Q: What does LDA give for the Sc5Ga2N7 (100) surface (space group #12) (9.8 Å thick layer) (remark: doubtful: it includes the strain energy of another functional's geometry)?
A: The surface energy per unit area is 1.84 J/m^2.

Task: estimate the r2SCAN result for the TiBi2 (101) surface (space group #140) (8.9 Å thick layer).
Answer: surface energy per unit area 0.69 J/m^2

Q: What does HSE06 give for the Cs2TeCl4I2 (101) surface (space group #139) (12.5 Å thick layer)?
A: The surface energy per unit area is 0.04 J/m^2.

Q: What does HISS give for the Ag7Cu2 (0001) surface (space group #148) (13.6 Å thick layer) (remark: doubtful: it includes the strain energy of another functional's geometry)?
A: The surface energy per unit area is 0.79 J/m^2.

Task: estimate the PBEsol result for the (110) surface of Cs3CoH6 (space group Fm-3m) (12.4 Å film).
Answer: surface energy per unit area 0.30 J/m^2

Task: estimate the PBEsol result for the LaRhGe (001) surface (space group #12) (5.2 Å thick layer).
Answer: surface energy per unit area 0.87 J/m^2

Task: estimate the BLYP result for the PdAg2F5 (110) surface (space group #15) (9.6 Å thick layer) (remark: doubtful: it includes the strain energy of another functional's geometry).
Answer: surface energy per unit area 0.25 J/m^2

Q: What does PBEsol give for the La3Pt4Ge2 (010) surface (space group #12) (8.6 Å thick layer)?
A: The surface energy per unit area is 1.28 J/m^2.

Q: What does HSEsol give for the Co4Pd (11-20) surface (space group #166) (8.9 Å thick layer) (remark: doubtful: it includes the strain energy of another functional's geometry)?
A: The surface energy per unit area is 1.75 J/m^2.

Q: What does HSE06 give for the CoPtNi2Si5 (11-20) surface (space group #156) (7.5 Å thick layer) (remark: doubtful: it includes the strain energy of another functional's geometry)?
A: The surface energy per unit area is 1.55 J/m^2.

Q: What does r2SCAN give for the (010) surface of K2N2Cl (space group C2/m) (8.4 Å film)?
A: The surface energy per unit area is 0.27 J/m^2.

Q: What does r²SCAN+SOC give for the VRh5 (010) surface (space group #65) (5.6 Å thick layer) (remark: doubtful: it includes the strain energy of another functional's geometry)?
A: The surface energy per unit area is 2.30 J/m^2.

Q: What does r2SCAN give for the (110) surface of TiVRhGa (space group F-43m) (6.5 Å film)?
A: The surface energy per unit area is 2.21 J/m^2.

Task: estimate the HSE06 result for the Y4Au3Zn (110) surface (space group #123) (5.0 Å thick layer) (remark: doubtful: it includes the strain energy of another functional's geometry).
Answer: surface energy per unit area 1.10 J/m^2

Q: What does PBEsol give for the SrRh2As2 (001) surface (space group #14) (4.2 Å thick layer)?
A: The surface energy per unit area is 1.06 J/m^2.

Q: What does PBEsol give for the (110) surface of Mn2FePdNi2 (space group P4mm) (5.8 Å film)?
A: The surface energy per unit area is 2.10 J/m^2.